1. a single Mg adatom on bare TaC(100), unreacted with the surface: RPBE (remark: the same calculation in r2SCAN+rVV10 missed its lab check) energy released on adsorbing a free atom from vacuum (positive if exothermic) 0.66 eV
2. aqueous cleavage of the Si-H bond of Si-H on the dimer of a nine-atom cage cut from Si(100) and capped with H (a cluster model of silicon) by OH⁻ with N(CH3)4⁺, 3 additional explicit water molecules, 1 M preassociated etchant, associative pathway: LC-ωPBE-D3(BJ)/SMD//B3LYP-D4 (remark: this method missed its lab check) ΔG‡ at 25 °C (maximum rise in G from the reactants or any prior minimum) 70.7 kJ/mol, common logarithm of the transition-state theory (TST) rate per bond per second with 1 molar pre-associated etchant at 25 °C 0.4
3. a-InGaZnO (In:Ga:Zn = 1:4:1), O atom (bonded to 1 In, 1 Ga and 2 Zn; 3.60 Å from the defect) at an O vacancy with one H 3.1 Å away (charge -1; as H on metal; the missing O was bonded to 3 Ga; the metals nearest to the vacant site are Ga at 1.6 Å, Ga at 2.3 Å, Ga at 2.6 Å, Ga at 3.0 Å and Zn at 3.2 Å): HSE06 on r2SCAN geometries (remark: such values missed their lab check; a learned potential made the glass; it may ionize in a larger cell; metals trap two of the electrons, and in HSE06 such forms are almost never as stable as charge +1; includes a lasting rearrangement of the glass) ¹⁷O NMR quadrupolar coupling parameter C_Q 2.65 MHz
4. H-decorated P_Si near the (001) Si–HfO2 interface, interface 1 (HfO2 on the upper Si(001) face), 8.5 Å into the Si: HSE06 (remark: one site in one model; the passivant doesn't stay bonded at the defect; not checked against measurements) binding energy relative to an isolated H atom with the Fermi level at the Si valence band maximum (positive = bound) 1.03 eV, E_bind (isolated H atom reference, E_F = E_V + E_g/2 of Si, > 0 if bound) 1.07 eV, energy required to remove H as a free atom with E_F at the bottom of the Si conduction band 1.64 eV
5. N2H4(a) → NH2NH(a) + H(a) on Rh(211) precovered with 1.7 hexafluoroacetylacetonato ligands/nm², 1.78 nm² cell, hfac: hexafluoroacetylacetonate: rev-vdW-DF2 (remark: the layer has a lower arrangement that the search missed; the barrier may be too high, as the path starts above the reactants' lowest state; the layer rearranges into a higher form than its reference, and a lower one may exist; the search may have missed a lower arrangement of the layer) TS N···H distance (bond cleavage) 1.65 angstrom, transition-state imaginary-mode wavenumber with immobile slab atoms, sign dropped 893 cm^-1, q_Bader(ads) at the TS 0.05 e, ΔE_ZPE‡ for the forward reaction -0.27 eV
6. N_Si defect near the polar-face SiO2/4H-SiC interface, 0.6 Å deep in 4H-SiC from interface 2, SiO2 on the (000-1) C face, 4-fold C-coordinated site: HSE06 (remark: one site in one model; one charge is only metastable; includes a wider rearrangement of the stack; its depth differs with its charge; this method missed its lab check; includes rebonding) vertical (+3 → +2) level relative to the valence band maximum of 4H-SiC 0.97 eV, Franck-Condon shift in the final state of the +3 → +2 charge transition 2.36 eV, offset ΔQ of the potential energy minima in the configuration coordinate diagram, +3/+2 6.7 amu^½ Å
7. Ge(111)–Cl (one Cl per surface Ge) after uptake of 1.6 O per nm², removal of one surface atom as GeCl(g), 1.25 nm² supercell: r2SCAN+rVV10 (remark: not checked against measurements; a rebuilt layer, which a real surface needn't reach; an upper bound) minimum removal energy over the sites sampled, any ligands coming from the surface 3.99 eV
8. gaseous V(NHMe)4, name: tetrakis(methylamido)vanadium: ωB97M-V//ωB97X-D3(BJ) V 3d weight in the hole orbital created by vertical ionization 91 %, H 1s weight in the hole orbital created by vertical ionization 4 %, r_rms (ionized orbital, vertical ionization) 1.1 angstrom
9. an extra Co atom in amorphous Ga2O3, charge +2, mean over cells' lowest sites: r2SCAN (remark: this method missed its lab check; a learned potential made the glass) NN distance around Co 1.84 angstrom
10. amorphous indium-zinc oxide (1:2 In:Zn), Zn atom (neighbours O at 1.94, 1.97, 2.08 and 2.22 Å; H at 1.75 Å; nearest metal Zn at 2.81 Å; 1.75 Å from the defect) at interstitial H (charge -1; as H on metal; nearest metals Zn at 1.8 Å, In at 2.0 Å, In at 2.1 Å, Zn at 2.9 Å and Zn at 2.9 Å): HSE06 on r2SCAN geometries (remark: such values missed their lab check; a learned potential made the glass; usually not the lowest form at this charge; includes a lasting rearrangement of the glass; the sign means little, as η is near 1) zinc-67 quadrupolar coupling C_Q -14.2 MHz, η_Q 0.89
11. zinc-blende gallium(III) arsenide, Va(As)-S(As) complex, total magnetic moment 1 μB for q = +1 and 0 μB for q = 0: r2SCAN (remark: one charge is never the lowest (negative U)) generalized coordinate change ΔQ, charge states +1/0 9.95 amu^½ Å, peak atomic displacement for the +1/0 charge-state pair 0.83 angstrom
12. amorphous Ga-Zn oxide (Ga:Zn = 1:5), O atom (neighbours Zn at 1.91 Å (which has 4 O), Zn at 1.97 Å (4 O), Zn at 1.99 Å (4 O), Zn at 2.05 Å (5 O)), defect-free, quenched sample 1, 1 eV broadening, energy scale calibrated to ZnO's measured peak: LAK with a full core hole on r2SCAN geometries (remark: such values missed their lab check; a learned potential made the glass) oxygen K-edge photoabsorption onset (defined by σ reaching 0.25 Mb) 531.90 eV, center of mass of the O K-edge XAS spectrum between 528 and 548 eV 538.57 eV, energy of the 1st of 2 peaks in the oxygen K-edge X-ray absorption spectrum 534.6 eV, O K-edge XAS peak position (peak 2 of 2) 537.3 eV
13. the gas-phase oxidative addition Rh(C2H4)2(acac) + Si2H6 → Rh(C2H4)2(SiH3)2(acac), acac: acetylacetonate: transition-state theory with Eckart tunneling on PW6B95-D3(BJ)//ωB97X-D3(BJ) (remark: the same calculation in ωB97M-V missed its lab check on rates; may be far slower at low pressure) log₁₀ of the second-order rate constant (cm³ molecule⁻¹ s⁻¹) in the infinite-pressure limit at 100 °C -21.7, log₁₀ of the second-order rate constant (cm³ molecule⁻¹ s⁻¹) in the infinite-pressure limit at 200 °C -20.3, log₁₀ of the second-order rate constant (cm³ molecule⁻¹ s⁻¹) in the infinite-pressure limit at 300 °C -19.3, log₁₀ of the second-order rate constant (cm³ molecule⁻¹ s⁻¹) in the infinite-pressure limit at 400 °C -18.6
14. reaction MoBr4* + Si* -> MoBr3* + SiBr* on silicon-terminated Mo3Si(110) precovered with 17.7 Si/nm², supercell area of 1.35 nm²: optB88-vdW//rev-vdW-DF2 (remark: the same calculation in rev-vdW-DF2 missed its lab check on clean surfaces' barriers; the surface itself rearranges; the barrier may be too high, as the path starts above the reactants' lowest state; the search may have missed a lower arrangement of the layer; a lower path, on which other bonds change too, may exist; the barrier may be too low, as DFT didn't follow the whole path; DFT didn't follow the whole path) E_TS − E_IS, with the reactants adsorbed separately as the initial state 1.10 eV
15. bulk LaF3 (P-3c1), etch reaction LaF3(s) + 2 CH3CN(g) → LaF3(CH3CN)2(g): rev-vdW-DF2//r2SCAN+rVV10 (remark: only r2SCAN+rVV10 has a lab check's verdict) ΔE_rxn per atom removed (overall reaction) 2.48 eV
16. hydrogen interstitial near the heterointerface of an amorphous ZrO2 film on amorphous Al2O3, within amorphous Al2O3, 4.7 Å off interface 2, attached to 1 O in charge state q = +1, to 2 Al in charge state q = -1: HSE06 (remark: one site in one model) total spin magnetization in charge state -1 0.00 μ_B, nearest-neighbour distance of the H atom (H–Al), q = -1 1.763 angstrom, IAO charge of the H atom, charge state -1 -0.28 e
17. SiH4(a) → SiH3(a) + H(a) on Ru(0001) precovered with 1.3 hexafluoroacetylacetonato ligands/nm², 1.59 nm² cell, hfac: hexafluoroacetylacetonate: RPBE//rev-vdW-DF2 (remark: no saddle, as the path falls straight to the products; a reactant or product has no intact minimum) proposed-path E_max relative to infinitely separated product adsorbates 0.19 eV, maximum energy along the proposed reaction path, relative to the gas-phase reactant -2.20 eV
18. hydroxylated anatase-phase TiO2 (001), terminal OH site density 4.7 per nm², reaction O-H* + TiBr4 → O-TiBr3* + HBr (first ligand exchange), 1.28 nm² supercell: rev-vdW-DF2//r2SCAN+rVV10 (remark: not checked against measurements) reaction energy ΔE, separated reactants → separated products 0.11 eV, ΔE_rxn from the separated reactants to the separated products, at the most favourable site found -0.27 eV, pre-desorption reaction energy, from separated reactants to adsorbed products -0.01 eV, desorption energy E_des (gaseous product) 0.12 eV
19. fluorinated wurtzite-phase ZnO(10-10) carrying 11.9 F/nm², Cl atom (bonded to 2 Zn of the surface) of reacted HCl (split into Cl (on Zn) and H (on O)), surface concentration Γ = 0.75 nm⁻²: HSE06 ΔSCF on r2SCAN+rVV10 geometries (remark: not checked against measurements; the surface is metastable, as it has a lower form; other products may be lower) Cl 2p3/2 core-level shift (CLS) from the line of Cl bound to H in gas-phase HCl -1.55 eV
20. a-InGaZnO (In:Ga:Zn = 2:1:2), O atom (bonded to 2 In, 1 Ga and 1 Zn; to 1 In, 1 Ga and 1 Zn without the defect; 2.75 Å from the defect) at interstitial H (charge -1; as H on metal; nearest metals In at 1.8 Å, In at 2.0 Å, Zn at 2.4 Å, Zn at 2.7 Å and In at 3.2 Å): HSE06 on r2SCAN geometries (remark: such values missed their lab check; a learned potential made the glass; usually not the lowest form at this charge) ¹⁷O NMR quadrupolar coupling parameter C_Q 1.91 MHz
21. A-type lanthana, Ge(La), total magnetic moment 1 μB for q = -2 and 0 μB for q = -3: HSE06 (remark: one charge is never the lowest (negative U); it has rearranged away from the named sites; the host also self-traps holes; such energies were too low in their lab check) photon energy of vertical emission on hole capture at charge -3, if radiative 3.27 eV, vertical optical transition energy for hole ionization at q = -2 5.12 eV
22. intermediate in the aqueous oxidation of the Si-Si bond of SiH(OSiH3)2-SiH3 (a cluster model of silicon's native oxide) by ClO⁻, 3 further explicit waters, etchant at 1 mol/L, multistep oxidation; at this point: adduct: ωB97M-V/SMD//B3LYP-D4 WBI of the Si–Si bond to the leaving group 0.85, intrinsic atomic orbital (IAO) charge on the Si center 1.22 e, q_IAO(leaving Si) 0.28 e
23. pristine Mo(110) after an uptake of 1.2 F atoms nm⁻², recoil ejection of F from the surface, fluorine at the very top of the slab, attached through 3 F–Mo bonds, recoiling perpendicularly outward, 0 K, 0.84 nm² cell: r2SCAN molecular dynamics (remark: this method missed its lab check on differences between elements' cohesive energies; the fragment may still share charge with the slab where its flight was stopped) threshold recoil energy E_th 5.30 eV, threshold recoil energy as a multiple of the removal energy without relaxation 1.02
24. gaseous Mo(NHSi(NH2)3)F5: ωB97X-D3(BJ) μ 8.25 D